Simulation summary

formula, space group, system, method, remark, Ca 2p binding energy shift with respect to the pristine bulk [eV]
Ca1 F2, #225, "vacancy–hydrogen defect pair (V_Ca–H_i), charge -1, atom: Ca with 8 F at 2.25 to 2.41 Å, 3.8 Å from the defect", PBEsol ΔSCF on r2SCAN geometries, "such values missed their lab check, which had only other elements", -0.68